First-principles data

Task: estimate the r²SCAN+D3(BJ) result for nevskite (bismuth monoselenide) (P3̄m1) ((0001) in-plane biaxial strain of -0.5%).
Answer: energy relative to the unstrained structure 0.388 meV per atom and average in-plane normal stress (+ tensile, − compressive) -0.395 GPa

Q: What does r²SCAN give for SrBiO3 (P21/c) (+3% biaxial strain in the (001) plane)?
A: The energy relative to the unstrained structure is 19.18 meV per atom and the average in-plane normal stress (+ tensile, − compressive) is 6.606 GPa.

Task: estimate the PW91 result for As₅Ga₃In₂ (R3m) ((0001) in-plane biaxial strain of +2%).
Answer: energy relative to the unstrained structure 7.485 meV per atom and average in-plane normal stress (+ tensile, − compressive) 2.195 GPa

Task: estimate the SevenNet-l3i5+D3(BJ) (machine-learned potential) result for Br₄CuGa (C2/m) (-0.5% uniaxial deformation along [010]).
Answer: energy relative to the unstrained structure 0.074 meV per atom and uniaxial normal stress (compression negative) -0.224 GPa

Q: What does SevenNet-l3i5 (machine-learned potential) give for NiPd₂PtSi₄ (Pm) ((001) in-plane biaxial strain of -1.5%)?
A: The energy relative to the unstrained structure is 3.197 meV per atom and the average in-plane normal stress (+ tensile, − compressive) is -2.359 GPa.

Task: estimate the PBE+D3(BJ) result for CuPt-ordered AsIn₂P (-0.5% uniaxial deformation along [0001]).
Answer: energy relative to the unstrained structure 0.201 meV per atom and uniaxial normal stress (compression negative) -0.466 GPa

Task: estimate the PET-MAD-S 1.6 (machine-learned potential) result for CoFe₄ (R3̄m) ((0001) in-plane biaxial strain of -1.2%).
Answer: energy relative to the unstrained structure 5.653 meV per atom and average in-plane normal stress (+ tensile, − compressive) -7.906 GPa

Q: What does r²SCAN give for β-silicon carbide (-3% uniaxial deformation along [110])?
A: The energy relative to the unstrained structure is 15.44 meV per atom and the uniaxial normal stress (compression negative) is -15.80 GPa.

Task: estimate the CHGNet 0.3.0 (machine-learned potential) result for L10 FeNi (P4/mmm) ((001) in-plane biaxial strain of -0.5%).
Answer: energy relative to the unstrained structure 0.126 meV per atom and average in-plane normal stress (+ tensile, − compressive) -0.370 GPa

Task: estimate the GFN1-xTB (tight binding) result for CaF2-type cobalt disilicide ((001) in-plane biaxial strain of +1.5%).
Answer: energy relative to the unstrained structure 3.226 meV per atom and average in-plane normal stress (+ tensile, − compressive) 2.435 GPa

Q: What does MACE-MPA-0 (machine-learned potential) give for Ba₂O₆TiZr (P4/mmm) (+0.75% shear, axes [001] and [100])?
A: The energy relative to the unstrained structure is 0.227 meV per atom and the tangential stress is 0.680 GPa.

Q: What does SevenNet-0 (machine-learned potential) give for Fe2CoNi5 (Pmmm) (-2.4% biaxial strain in the (100) plane, other dimensions held)?
A: The energy relative to the unstrained structure is 14.01 meV per atom and the average in-plane normal stress (+ tensile, − compressive) is -8.430 GPa.